{"compound": "nitrogen vacancy near the Si3N4/Si(001) interface", "system": "2.1 Å into the amorphous Si3N4 from interface 1, at a site bonded to 3 Si", "method": "DFT-r2SCAN", "remark": "one site in one model; one charge is only metastable; the same calculation in HSE06 missed its lab check", "0/-1 trap level above the silicon valence band edge [eV]": 0.99}
{"compound": "gas-phase cleavage of the parent ion C2F5⁺ into the fragment ion CF3CF⁺ and atomic F", "system": "parent molecule: pentafluoroethyl radical", "method": "ωB97M-V//ωB97X-D3(BJ)", "remark": "not checked against measurements", "D(0 K) [eV]": 5.95}
{"compound": "Ru(0001), with a quarter layer of O in hcp hollows (2×2)", "system": "Si atom (bonded to 3 H and N) of intact adsorbed SiH3(NMe2), coverage 0.99 per nm²", "method": "PBEsol ΔSCF on r2SCAN+rVV10 geometries", "remark": "not checked against measurements; at best metastable, as a reacted form is lower", "core-level Si 2p3/2 binding-energy shift (relative to Si bonded to 3 H and N in gaseous SiH3(NMe2), after adding the adsorbate-free surface's work function) [eV]": -0.70}
{"compound": "TaBr2 adsorbate on Al3Ta(110), Al-terminated", "method": "RPBE//rev-vdW-DF2", "remark": "the same calculation in rev-vdW-DF2 missed its lab check", "reaction energy of formation from solid tantalum, gaseous HBr and gaseous H2 [eV]": -1.93}
{"compound": "monoclinic HfO2(001) on amorphous SiO2", "system": "O atom (bonded to 1 Si at 1.59 Å and 1 Hf at 1.99 Å with an angle of 130°; bonded to the added Hf; 1.9 Å into the amorphous SiO2 from the interface) at interstitial Hf (charge +4; 1.4 Å into the amorphous SiO2 from the interface) in a stack", "method": "HSE06 ΔSCF", "remark": "atoms' shifts narrowly missed their lab check; one small model of the interface; includes a wider rearrangement of the stack; atoms move off their sites; includes this model's interface dipole", "O 1s core-level shift relative to the mean binding energy inside the defect-free monoclinic HfO2 [eV]": 1.97}
{"compound": "phosphosilicate glass with one P to eight Si (modelled as Si32P4O74)", "system": "one He atom, at one cell's bottleneck, in a ring of 9 Si, 1 P and 10 O atoms, centred 2.21 Å from the nearest atom of the undisturbed glass, closest contact He to O 2.41 Å, at the transition state", "method": "r2SCAN+rVV10", "remark": "the glass is a bond-switching model", "highest harmonic eigenfrequency of the guest with the glass immobilised [cm⁻¹]": 410, "2nd highest harmonic normal-mode frequency of the gas species with the glass network fixed [cm⁻¹]": 260}
{"compound": "PdSb2", "space_group": "Pa-3", "system": "r2SCAN structure", "method": "r2SCAN with spin–orbit coupling", "⟨v_F⟩ [×10⁵ m/s]": 4.95}
{"compound": "gaseous Hf(SH)4⁻", "system": "doublet, anion of: tetrakis(sulfanyl)hafnium", "method": "ωB97X-D3(BJ)", "Hirshfeld charge q(Hf) [e]": 0.31, "Hirshfeld charge q(SH) of each sulfanyl ligand [e]": -0.33, "integrated spin density on the Hf atom (Hirshfeld partitioning)": 0.71, "Hirshfeld spin population on each sulfanyl ligand": 0.07}
{"compound": "gas-phase reaction GaH3 + H2O → GaH2(OH) + H2", "method": "r2SCAN-D4//PBE0-D3(BJ)", "remark": "not checked against measurements", "reaction enthalpy at 298 K [kJ/mol]": -61.1}
{"compound": "clean Pd(111) surface", "system": "C atom (in C3H9Si; bonded to 3 H and Si; one of 3 alike) of the adsorbed product of the step SiMe3(NMe2) → SiMe3* + NMe2*, coverage 0.95 per nm²", "method": "PBEsol ΔSCF on r2SCAN+rVV10 geometries", "remark": "its lab check passed, but had no case like this; the product may have lower forms", "Fermi-referenced C 1s XPS binding energy calibrated to a single measured peak [eV]": 283.36}
{"compound": "gaseous methylhydrazine (MeNHNH2)", "system": "C atom (bonded to 3 H and N), isolated molecule", "method": "r2SCAN ΔSCF on r2SCAN+rVV10 geometries", "C 1s binding energy (referenced to the vacuum level, calibrated to one measured line) [eV]": 291.58, "C 1s CLS relative to C coordinated to 4 H in an isolated CH4 molecule [eV]": 0.74, "initial-state term of ΔE_B(C 1s) relative to C attached to 4 H in CH4 gas [eV]": 1.12, "screening contribution to the C 1s binding energy shift with respect to C bound to 4 H atoms in gaseous CH4 [eV]": -0.38}
{"compound": "V_O in the a-Al2O3/Mo(110) stack (two Mo(110) electrodes, O excess of 6.2 nm⁻²)", "system": "7.5 Å from the electrode's outer plane at interface 2, in the amorphous Al2O3, at a site bonded to 3 Al, 8.9×10¹³ per cm²", "method": "DFT-HSE06", "remark": "one site in one model; includes a wider rearrangement of the stack; a lone defect's would differ; not checked against measurements", "formation energy with the electron reservoir at the electrode Fermi level and O2 molecules as the atomic reservoir [eV]": 6.30, "O scavenging energy, site to electrode interstitial (negative if favorable) [eV]": 5.61, "ΔE_seg of O from this site to the nearer interface (negative = favourable) [eV]": 2.40}
{"compound": "the reaction AlF* + H* → Al* + HF* on Rh(111)", "method": "harmonic transition-state theory on RPBE//rev-vdW-DF2", "remark": "only an estimate, as no saddle converged", "200 °C forward rate constant per site at unit coverages, log10(k/s⁻¹)": -11.1, "300 °C forward rate constant per site at unit coverages, log10(k/s⁻¹)": -6.7, "400 °C forward rate constant per site at unit coverages, log10(k/s⁻¹)": -3.6, "log10 of the reverse rate constant in s⁻¹ at 300 °C, per site at unit coverages": 12.3}
{"compound": "a-In–Ga–Zn–O with cation ratio In:Ga:Zn = 1:4:1", "system": "Ga atom (neighbours O at 1.86, 1.86 and 1.88 Å; H at 1.60 Å; nearest metal Ga at 3.02 Å; 1.6 Å from the defect) at an O vacancy holding two H (charge 0; as two H on metals; the missing O was bonded to 3 Ga; nearest metals Ga at 1.8 Å, Ga at 2.0 Å, Ga at 2.4 Å, Ga at 2.8 Å and Zn at 3.2 Å)", "method": "LAK on r2SCAN geometries", "remark": "such values missed their lab check; a learned potential made the glass", "⁷¹Ga quadrupolar coupling constant C_Q [MHz]": 18.2, "EFG asymmetry parameter η": 0.77}
{"compound": "gas-phase formation of WHF5 and SiF(CH3)3 from WF6 and SiH(CH3)3 via ligand exchange", "method": "transition-state theory with Eckart tunneling on PBE0-D3(BJ)//ωB97X-D3(BJ)", "remark": "not checked against measurements; part of the path wasn't followed, so the barrier may be higher", "decadic logarithm of the reaction rate constant in cm³ per molecule per second at 100 °C in the high-pressure limit": -25.6, "decadic logarithm of the reaction rate constant in cm³ per molecule per second at 200 °C in the high-pressure limit": -23.2, "decadic logarithm of the reaction rate constant in cm³ per molecule per second at 300 °C in the high-pressure limit": -21.7, "decadic logarithm of the reaction rate constant in cm³ per molecule per second at 400 °C in the high-pressure limit": -20.5}
{"compound": "vaporization of solid Re2(CO)10 to Re2(CO)10(g)", "system": "molecular crystal, space group C2/c, 2 formula units per primitive cell", "method": "rev-vdW-DF2", "remark": "this method missed its lab check on differences between like compounds; this functional's sublimation energies depend on the pseudopotentials", "E_sub (no ZPE or thermal corrections) [kJ/mol]": 90.3, "latent heat of sublimation at 298 K [kJ/mol]": 85.6, "E_coh (relative to isolated molecules at the in-crystal geometry) [kJ/mol]": 98.3, "monomer relaxation energy E(optimized) − E(crystal geometry) [kJ/mol]": -8.0}